DFT results

Compound	Space group	Case	Functional	Remark	Specific surface energy [J m⁻²]
CuPt-ordered Ga2AsP	R3m	(01-15) surface	r2SCAN	may be polar	1.05
Pd5Au5In2 (20-1) surface	C2/m	-	r2SCAN	-	1.19
CaCd4Te5 (11-22) surface	P3m1	-	r2SCAN+rVV10	perhaps lowered by a distortion	0.40
YAl7N8 (021) surface	Cm	-	r2SCAN	-	1.81
Zn3Sb2	P42/nmc	(001) surface	r2SCAN+rVV10	-	0.55
La2Al2Sn (110) surface	P4/mbm	-	r2SCAN	-	0.91
LaMgNi8B2 (11-20) surface	P6/mmm	spin-paired calculation	r2SCAN	-	2.12
Sc3CuAl3Si2 (30-31) surface	P-62m	-	r2SCAN	-	1.56
Hg2CdSe3 (010) surface	Cc	-	r2SCAN+rVV10	perhaps lowered by a distortion	0.37
hafnium diarsenide (HfAs2)	Pnma	(001) slab	r2SCAN	-	1.11
Nb2Si (001) surface	I4/mcm	-	r2SCAN	-	2.57
Nb2In	I4/mmm	(103) surface	r2SCAN	-	1.82